## Ru4NiRh3P4 (P-43m)
SevenNet-0 (machine-learned potential) results
remark: without LO-TO splitting
highest-frequency Γ mode without LO–TO splitting: 344 cm-1